Simulation summary

At the derived from the RPA on the spins' coupling (on r2SCAN+U's orbitals) level, PbFe2(AsO4)2(OH)2 (space group C2/m) shows a RPA stabilization energy of the lowest antiferro- or ferrimagnetic order over FM of 28 meV per magnetic atom.

According to derived from the RPA on the spins' coupling (on r2SCAN+U's orbitals), Cd2MnTe3 (space group I-4m2) has a RPA stabilization energy of the lowest antiferro- or ferrimagnetic order over FM of 23 meV per magnetic atom.

At the derived from the RPA on the spins' coupling (on r2SCAN+U's orbitals) level, LiMnO2 (space group No. 59) shows a RPA stabilization energy of the lowest antiferro- or ferrimagnetic order over FM of 90 meV per magnetic atom.

According to derived from the RPA on the spins' coupling (on r2SCAN+U's orbitals), Mn3Sb5O9I3 (space group P-1) has a RPA stabilization energy of the lowest antiferro- or ferrimagnetic order over FM of 7 meV per magnetic atom.

According to derived from the RPA on the spins' coupling (on r2SCAN+U's orbitals), Fe9O10 (space group P-1) has a RPA stabilization energy of the lowest antiferro- or ferrimagnetic order over FM of 39 meV per magnetic atom.

At the derived from the RPA on the spins' coupling (on r2SCAN+U's orbitals) level, Fe7Ti5O18 (space group No. 1) shows a RPA stabilization energy of the lowest antiferro- or ferrimagnetic order over FM of 44 meV per magnetic atom.

At the derived from the RPA on the spins' coupling (on r2SCAN+U's orbitals) level, AgGeF6 (space group No. 2) (remark: too small to rank the orders) shows a RPA stabilization energy of the lowest antiferro- or ferrimagnetic order over FM of 0.0 meV per magnetic atom.

At the derived from the RPA on the spins' coupling (on r2SCAN+U's orbitals) level, AgCoF5 (space group No. 15) shows a RPA stabilization energy of the lowest antiferro- or ferrimagnetic order over FM of 89 meV per magnetic atom.

According to derived from the RPA on the spins' coupling (on r2SCAN+U's orbitals), AgCoF6 (space group No. 2) (remark: too small to rank the orders) has a RPA stabilization energy of the lowest antiferro- or ferrimagnetic order over FM of -1 meV per magnetic atom.

At the derived from the RPA on the spins' coupling (on r2SCAN+U's orbitals) level, BaV3O8 (space group No. 11) (remark: too small to rank the orders) shows a RPA stabilization energy of the lowest antiferro- or ferrimagnetic order over FM of 1 meV per magnetic atom.

At the derived from the RPA on the spins' coupling (on r2SCAN+U's orbitals) level, NaCaFe2Si4O12 (space group No. 1) (remark: too small to rank the orders) shows a RPA stabilization energy of the lowest antiferro- or ferrimagnetic order over FM of 1.1 meV per magnetic atom.

At the derived from the RPA on the spins' coupling (on r2SCAN+U's orbitals) level, Mg8Mn3O11 (space group No. 166) shows a RPA stabilization energy of the lowest antiferro- or ferrimagnetic order over FM of 45 meV per magnetic atom.

According to derived from the RPA on the spins' coupling (on r2SCAN+U's orbitals), Fe5(PO4)4 (space group No. 2) (remark: too small to rank the orders) has a RPA stabilization energy of the lowest antiferro- or ferrimagnetic order over FM of 5 meV per magnetic atom.

At the derived from the RPA on the spins' coupling (on r2SCAN+U's orbitals) level, PdCrSbO6 (space group P42nm) (remark: too small to rank the orders) shows a RPA stabilization energy of the lowest antiferro- or ferrimagnetic order over FM of 3 meV per magnetic atom.

According to derived from the RPA on the spins' coupling (on r2SCAN+U's orbitals), CoHPO3·H2O (space group No. 29) (remark: too small to rank the orders) has a RPA stabilization energy of the lowest antiferro- or ferrimagnetic order over FM of 0.5 meV per magnetic atom.

At the derived from the RPA on the spins' coupling (on r2SCAN+U's orbitals) level, NaCu3F7 (space group No. 15) shows a RPA stabilization energy of the lowest antiferro- or ferrimagnetic order over FM of 11 meV per magnetic atom.